{"formula": "hexagonal Ba3As2Sb", "sg": "P-62m, no. 189", "xc": "PET-OMAD-S+D3(BJ) (machine-learned potential)", "ΔHf [eV atom⁻¹]": -1.01}
{"formula": "TiGaSi", "sg": "Cmcm", "xc": "LDA", "average volume per atom [Å^3/atom]": 14.4}
{"formula": "orthorhombic Sb2Se3", "case": "uniaxially strained by +1% along [001]", "xc": "HSE06+D3", "theoretical Eg [eV]": 1.48, "experimental value": "unstrained Sb2Se3 (orthorhombic, Pnma): band gap = 1.2 eV (0 K, approximate)"}
{"formula": "rhombohedral Be2CdZn2S5", "sg": "R3m, no. 160", "xc": "optB86b-vdW", "theoretical min. direct gap [eV]": 2.112}
{"formula": "triclinic SnGe7Si4", "sg": "P1, no. 1", "xc": "HSE", "remark": "doubtful: it includes the strain energy of another functional's geometry", "ΔHf [eV atom⁻¹]": 0.04}
{"formula": "orthorhombic Ag7AuSn2Sb2", "sg": "Fmm2, no. 42", "xc": "r²SCAN", "mass density [g/cc]": 9.530, "average nearest-neighbor distance [Å]": 2.839, "cell length a [Å]": 8.525, "unit-cell parameter b [Å]": 8.554, "cell parameter along the c axis [Å]": 13.70, "mean Ag–neighbor distance (9 nearest neighbors) [Å]": 2.948}
{"formula": "trigonal MnTeF", "sg": "P3m1, no. 156", "case": "cell parameters taken from MnSeF", "xc": "LDA", "density of states within about 0.2 eV of the Fermi energy [states/eV per atom]": 0.388, "avg. Fermi velocity vF [10⁵ m/s]": 4.629, "degree of spin polarisation around EF [%]": 44.37, "highest spin moment of any atom [μB]": 3.630}
{"formula": "InAl2N3", "sg": "P3m1", "case": "+3% uniaxial strain along [0001], other dimensions held", "xc": "PBEsol+D3(BJ)", "theoretical min. direct gap [eV]": 0.972}